First-principles data

formula, case, theory, remark, result
elementary step CH3C(O)2CHC(CH2)O* + * → CH3C(O)2CHC(CH)O* + H* on Ru(10-11), -, optB88-vdW//rev-vdW-DF2, the same calculation in rev-vdW-DF2 missed its lab check, Ea from the adsorbed reactant 0.99 eV
the reaction cyclo[CH(SiI3)CHCHCHCH]* → (Cp)* + SiI3* on Si-terminated tetragonal MoSi2(112), -, harmonic transition-state theory on r2SCAN+rVV10//rev-vdW-DF2, the same calculation in rev-vdW-DF2 missed its lab check on barriers, "200 °C forward rate constant, log10(k/s⁻¹) -1.1; 300 °C forward rate constant, log10(k/s⁻¹) 1.6; 400 °C forward rate constant, log10(k/s⁻¹) 3.5; log10 of the reaction probability per incident gas molecule at 300 °C -0.1"
SiMe2(NMe2)2 adsorbed on bare rutile SnO2(110), "undissociated, 0.78 molecules/nm²", rev-vdW-DF2//r2SCAN+rVV10, "not checked against measurements; depends on the slab's thickness; at best metastable, as a reacted form is lower in r2SCAN+rVV10", E_ads (negative for stable adsorption) -1.85 eV
bare RuAl(110) surface, "Si atom (in BrSi; bonded to Br, and to 2 Ru of the surface) of reacted SiBr4 (split into BrSi (on Ru), 2 × Br (on Al and Ru) and Br (on Ru)), coverage 1.00 × 10¹⁴ cm⁻²", RPBE ΔSCF on r2SCAN+rVV10 geometries, not checked against measurements; other products may be lower, "ΔBE(Si 2p3/2) vs. Si bonded to 4 Br in gas-phase SiBr4, after adding the work function Φ of the adsorbate-free surface -5.05 eV"